{"compound": "orthorhombic Br1 Cl1 O5 Pb3 W1", "space_group": "Cmcm", "system": "-3% biaxial strain in the (010) plane", "method": "PET-OMat-S (machine-learned potential)", "energy relative to the unstrained cell [meV/atom]": 10.04, "mean in-plane stress, positive in tension [GPa]": -2.602}
{"compound": "HfTe5 (hafnium pentatelluride)", "system": "free-standing 2D crystal, +1.5% biaxial strain in its plane", "method": "PET-MAD-S 1.6 (machine-learned potential)", "energy relative to the unstrained cell [meV/atom]": 3.829, "mean in-plane stress, positive in tension [N/m]": 0.859}
{"compound": "orthorhombic Ag12 Sb1 Sn3", "space_group": "Pmm2", "system": "-1.5% uniaxial strain along [100]", "method": "MACE-MPA-0 (machine-learned potential)", "energy relative to the unstrained cell [meV/atom]": 0.700, "uniaxial stress, positive in tension [GPa]": -0.768}
{"compound": "monoclinic Ge3 Se2 Sn1 Te2", "space_group": "Pm", "system": "-1% biaxial strain in the (001) plane", "method": "rev-vdW-DF2", "energy relative to the unstrained cell [meV/atom]": 1.521, "mean in-plane stress, positive in tension [GPa]": -0.867}
{"compound": "triclinic Ag2 As2 Hg1 Mg1 S6", "space_group": "P1", "system": "+1.5% uniaxial strain along [100]", "method": "DFT-PBEsol", "energy relative to the unstrained cell [meV/atom]": 0.802, "uniaxial stress, positive in tension [GPa]": 0.850}
{"compound": "hexagonal close-packed yttrium", "system": "+2.4% biaxial strain in the (0001) plane, other dimensions held", "method": "PET-OMat-S (machine-learned potential)", "energy relative to the unstrained cell [meV/atom]": 9.485, "mean in-plane stress, positive in tension [GPa]": 1.915}
{"compound": "monoclinic Ge1 Si7 Ti4", "space_group": "C2", "system": "-3% uniaxial strain along [001]", "method": "PET-OMAD-S (machine-learned potential)", "energy relative to the unstrained cell [meV/atom]": 15.08, "uniaxial stress, positive in tension [GPa]": -11.96}
{"compound": "rhombohedral Al1 Ga1 P2", "space_group": "R3m", "system": "+2% biaxial strain in the (11-20) plane", "method": "MACE-MPA-0 (machine-learned potential)", "energy relative to the unstrained cell [meV/atom]": 8.684, "mean in-plane stress, positive in tension [GPa]": 3.304}
{"compound": "rhombohedral Ag1 In2", "space_group": "R3m", "system": "+1.5% uniaxial strain along [11-20], other dimensions held", "method": "PET-MAD-S 1.6 (machine-learned potential)", "energy relative to the unstrained cell [meV/atom]": 0.774, "uniaxial stress, positive in tension [GPa]": 0.711}
{"compound": "orthorhombic As2 In4 P1 Sb1", "space_group": "Pmm2", "system": "+2.4% biaxial strain in the (001) plane, other dimensions held", "method": "GFN1-xTB (tight binding)", "energy relative to the unstrained cell [meV/atom]": 11.10, "mean in-plane stress, positive in tension [GPa]": 2.427}
{"compound": "tetragonal O4 Ti1 V1", "space_group": "P-421m", "system": "+3% biaxial strain in the (100) plane, other dimensions held", "method": "MACE-MPA-0 (machine-learned potential)", "energy relative to the unstrained cell [meV/atom]": 23.52, "mean in-plane stress, positive in tension [GPa]": 8.974}
{"compound": "trigonal Ge2 Si1", "space_group": "P3m1", "system": "+3% biaxial strain in the (0001) plane", "method": "Tersoff (force field)", "energy relative to the unstrained cell [meV/atom]": 22.50, "mean in-plane stress, positive in tension [GPa]": 5.267}
{"compound": "BaSrTi2O6", "space_group": "Pm", "system": "+2.4% biaxial strain in the (001) plane", "method": "DFT-PBE", "energy relative to the unstrained cell [meV/atom]": 6.123, "mean in-plane stress, positive in tension [GPa]": 3.365}
{"compound": "monoclinic Ba1 Sb2", "space_group": "P21/m", "system": "-1.5% uniaxial strain along [010]", "method": "DFT-PBE", "energy relative to the unstrained cell [meV/atom]": 1.229, "uniaxial stress, positive in tension [GPa]": -0.729}
{"compound": "hexagonal Ga1 In1 O7 Zn4", "space_group": "P63/mmc", "system": "+2.4% biaxial strain in the (0001) plane, other dimensions held", "method": "MACE-MPA-0 (machine-learned potential)", "energy relative to the unstrained cell [meV/atom]": 12.97, "mean in-plane stress, positive in tension [GPa]": 6.650}
{"compound": "monoclinic Al1 In1 O3", "space_group": "C2/m", "system": "+3% uniaxial strain along [001]", "method": "DFT-PBEsol", "energy relative to the unstrained cell [meV/atom]": 6.636, "uniaxial stress, positive in tension [GPa]": 6.211}
{"compound": "rhombohedral Ga1 In3 P4", "space_group": "R3m", "system": "+1% uniaxial strain along [0001]", "method": "GFN1-xTB (tight binding)", "energy relative to the unstrained cell [meV/atom]": 0.814, "uniaxial stress, positive in tension [GPa]": 1.019}
{"compound": "Ni2Pt2GeSi3", "space_group": "Pm", "system": "+1.6% uniaxial strain along [010]", "method": "DFT-PBE", "energy relative to the unstrained cell [meV/atom]": 1.243, "uniaxial stress, positive in tension [GPa]": 1.708}
{"compound": "monoclinic As2 In6 N1 P1 Sb2", "space_group": "Cm", "system": "+2.4% shear strain between [100] and [010]", "method": "DFT-r2SCAN", "energy relative to the unstrained cell [meV/atom]": 1.732, "shear stress [GPa]": 0.844}
{"compound": "NiAs-type BaO", "space_group": "P63/mmc", "system": "+1% biaxial strain in the (0001) plane, other dimensions held", "method": "DFT-r2SCAN", "energy relative to the unstrained cell [meV/atom]": 2.264, "mean in-plane stress, positive in tension [GPa]": 1.728}
{"compound": "monoclinic N4 Nb1 Ti2 V1", "space_group": "C2/m", "system": "+1.6% biaxial strain in the (100) plane", "method": "GFN1-xTB (tight binding)", "energy relative to the unstrained cell [meV/atom]": 5.646, "mean in-plane stress, positive in tension [GPa]": 6.470}
{"compound": "monoclinic Al1 Ga2 Sb3", "space_group": "C2/m", "system": "-2% biaxial strain in the (001) plane", "method": "PET-OMat-S (machine-learned potential)", "energy relative to the unstrained cell [meV/atom]": 6.370, "mean in-plane stress, positive in tension [GPa]": -2.252}
{"compound": "CdSnS3", "space_group": "R32", "system": "+3% shear strain between [0001] and [11-20]", "method": "SevenNet-0 (machine-learned potential)", "energy relative to the unstrained cell [meV/atom]": 0.818, "shear stress [GPa]": 0.393}
{"compound": "β-gallium monoselenide", "space_group": "P63/mmc", "system": "+2.25% shear strain between [1-100] and [0001]", "method": "PET-OMat-S+D3(BJ) (machine-learned potential)", "energy relative to the unstrained cell [meV/atom]": 0.328, "shear stress [GPa]": 0.186}
{"compound": "wurtzite zinc monoselenide", "system": "+1% biaxial strain in the (0001) plane", "method": "Stillinger-Weber (force field)", "energy relative to the unstrained cell [meV/atom]": 1.592, "mean in-plane stress, positive in tension [GPa]": 1.140}
{"compound": "cubic barium zirconium oxide", "system": "+1.5% uniaxial strain along [001]", "method": "DFT-PBE", "energy relative to the unstrained cell [meV/atom]": 2.474, "uniaxial stress, positive in tension [GPa]": 3.584}
{"compound": "tetragonal Al1 As6 Ga2 In3", "space_group": "P-4m2", "system": "+1.2% uniaxial strain along [100]", "method": "PET-OMAD-S+D3(BJ) (machine-learned potential)", "energy relative to the unstrained cell [meV/atom]": 0.905, "uniaxial stress, positive in tension [GPa]": 0.972}
{"compound": "monoclinic Mo1 S2 Se6 W3", "space_group": "Pm", "system": "+3% uniaxial strain along [010], other dimensions held", "method": "PBE+D3(BJ)", "energy relative to the unstrained cell [meV/atom]": 10.12, "uniaxial stress, positive in tension [GPa]": 5.516}
{"compound": "monoclinic Ag1 Cl4 Sb1", "space_group": "C2/m", "system": "+3% biaxial strain in the (100) plane, other dimensions held", "method": "vdW-DF-cx", "energy relative to the unstrained cell [meV/atom]": 6.458, "mean in-plane stress, positive in tension [GPa]": 1.212}
{"compound": "orthorhombic Al1 As1 In2 Sb2", "space_group": "Imm2", "system": "-1.5% biaxial strain in the (001) plane", "method": "DFT-PBE", "energy relative to the unstrained cell [meV/atom]": 3.064, "mean in-plane stress, positive in tension [GPa]": -1.040}
{"compound": "tetragonal Cu2 Ge1 Pb1 Se4", "space_group": "I-4", "system": "-1.5% biaxial strain in the (001) plane", "method": "DFT-PBE", "energy relative to the unstrained cell [meV/atom]": 1.695, "mean in-plane stress, positive in tension [GPa]": -0.672}
{"compound": "orthorhombic Al1 Ga1 Mg1 O4", "space_group": "Imma", "system": "-1.6% uniaxial strain along [100]", "method": "PET-OMAD-S (machine-learned potential)", "energy relative to the unstrained cell [meV/atom]": 1.919, "uniaxial stress, positive in tension [GPa]": -3.907}